First-principles data

SrPtO₃ (110) (Cmcm), 12.2 Å slab by HISS+SOC → EA 3.67 eV
La3Pd2Si2N3 (I4/mmm), (100) surface, 7.7 Å film by vdW-DF3-opt2 → density of states N(E) averaged over approximately E_F ± 0.2 eV 0.552 states/eV per atom
Ge₂SnF₈ (C2/m) by r²SCAN+rVV10 → conduction-band effective mass 1.04 m_0
Fe₃Ni (P2/m), Co(Fe) (8-fold site), x_Co = 16.7% by PBEsol+SOC → density of states N(E) averaged over approximately E_F ± 0.4 eV 0.966 states/eV per atom, total magnetization of the cell 16.01 μB, maximum local spin moment 2.590 μB, magnitude of the largest atomic orbital magnetic moment 0.063 μB
Nb₃Hf₃GeSi₂ (P6̄2m) by GGA-PBEsol → heat of formation -0.54 eV/atom
AlGeO₃ (112̄0) (P3̄1m), 7.3 Å slab by GGA-PBEsol → computed smallest valence-to-conduction band gap at the same k-point 2.317 eV
KNO₂ (001) (P2₁/c), 6.7 Å slab by HSE → average nearest-neighbor distance 1.614 Å, film thickness measured between the outermost atomic centers 5.165 Å, separation of the closest pair of atoms 1.234 Å
Ag₂CdGeSe₂Te₂ (110) (Fmm2), 6.1 Å slab by GGA-PBEsol → average nearest-neighbor distance 2.486 Å, film thickness measured between the outermost atomic centers 6.190 Å, separation of the closest pair of atoms 2.300 Å
In₃AlGaP₅ (C222₁) by r²SCAN → atomic volume 23.5 Å^3/atom
NbWMo₂Co₁₂ (Imm2) by r²SCAN → lattice parameter along the a axis 5.073 Å, cell length b 8.189 Å, c-axis lattice parameter 8.787 Å
AgOF (C2/m), (010) surface, 7.2 Å film by HSE (remark: doubtful) → EA 5.28 eV
In₆P₃AsSb₂ (Pm), N(P) (site 2 of 3), 1 out of 6 by r²SCAN → computed HOMO-LUMO gap 0.000 eV